DFT results

At the PET-OMat-S (machine-learned potential) level, In2AlAsSb2 [#156] shows a minimum optical phonon frequency ω_min at the Γ point (imaginary modes negative) of 34.46 1/cm.

According to DFT-PBE, hcp Ir has a N(E) within ~0.2 eV of EF of 1.243 states/eV per atom, a G_VRH of 145.0 GPa, a modulus of elasticity (Hill average) of 381.8 GPa and an E − E_fcc of 68.82 meV/atom. Experiment gives Ir (Fm-3m) a shear modulus of 214 GPa and a Young's modulus of 524 GPa (annealed).